Computed values

initially bare ZrN(100) after substitution of 2.4 N/nm² by O, 0.84 nm² surface cell by r2SCAN+rVV10 (remark: from a provisional projection) → mean ICOHP in the starting surface of the zirconium–nitrogen back bonds that remain intact, surface Zr subsequently bonded to 1 added O -3.51 eV, ICOHP_avg,after of retained Zr–N back bonds for surface Zr coordinated by 1 added O -3.66 eV
restructured clean β-Si₃N₄(0001) after a surface hydrogen uptake of 18.7 atoms nm⁻², 1.50 nm² surface cell by r2SCAN+rVV10 (remark: a rebuilt layer, which a real surface needn't reach; from a provisional projection) → mean ICOHP in the starting surface of the silicon–nitrogen back bonds that remain intact, surface Si subsequently bonded to 1 added H -8.69 eV, ICOHP_avg,after of retained Si–N back bonds for surface Si coordinated by 1 added H -7.97 eV